compound  case  method  remark  result  expt.
c-Si  tantalum in an interstitial position, in its lowest form at each charge  DD-r2SCAN  -  (−1/0) thermodynamic transition level above the valence band edge 0.91 eV; rate of change with pressure of E<sub>T</sub> − E<sub>V</sub> for the (0/-1) level -16 meV/GPa; pressure coefficient of E<sub>C</sub> − ε(0/-1) -1 meV/GPa  Si (Fd-3m): defect level below the conduction band = 0.22 eV (for Ta, acceptor, probably interstitial)
rutile O<sub>2</sub>Ti  molybdenum-on-titanium substitution  HSE  less sure for a partly filled d or f shell; a charge may not be stable; the host's gap is unsure  (0/+1) thermodynamic transition level above the valence band edge 2.54 eV; (0/+1) thermodynamic transition level below the conduction band edge 0.87 eV; (−1/0) thermodynamic transition level above the valence band edge 2.78 eV; (−1/0) thermodynamic transition level below the conduction band edge 0.62 eV  -
baddeleyite-type HfO<sub>2</sub>  rhodium-on-hafnium substitution, net spin 0 μB at charge -3 and 1 μB at charge -4, in a metastable form at charge -3  HISS  one charge is never the lowest (negative U); this method missed its lab check  (−4/−3) thermodynamic transition level above the valence band edge 5.50 eV; (−4/−3) thermodynamic transition level below the conduction band edge 1.07 eV  -
sinoite (N<sub>2</sub>OSi<sub>2</sub>)  arsenic-on-oxygen substitution  DD-RSH-CAM  the host's gap may be too wide; this method missed its lab check  (+2/+3) thermodynamic transition level above the valence band edge 1.52 eV; (+2/+3) thermodynamic transition level below the conduction band edge 6.59 eV; (+1/+2) thermodynamic transition level above the valence band edge 1.78 eV; (+1/+2) thermodynamic transition level below the conduction band edge 6.33 eV; (0/+1) thermodynamic transition level above the valence band edge 2.25 eV; (0/+1) thermodynamic transition level below the conduction band edge 5.85 eV  -